Calculated properties

We ran PBEsol on tetragonal LaYPt<sub>4</sub>Si<sub>4</sub> (space group P4mm) and found that its density of states at the Fermi level is 0.522 states/eV per atom.
When a two-dimensional crystal of MoReSe<sub>4</sub> (in-plane strain: -0.75%, biaxial) is calculated with PBEsol, the work function is 4.32 eV.
We ran r2SCAN on zinc-blende TiC (space group F-43m) and found that its bulk modulus is 173 GPa. As measured, TiC (Fm-3m) has a bulk modulus of 247 GPa (initial value from lattice parameter compression, shock-based marker pressure scale, high-pressure X-ray diffraction).
We ran PBE+D3 on rhombohedral Sb<sub>2</sub>Se<sub>2</sub>Te (space group R-3m) (+2% (0001) biaxial strain) (remark: doubtful: the gap is so narrow that the bands may be crossed or inverted) and found that its calculated band gap is 0.13 eV.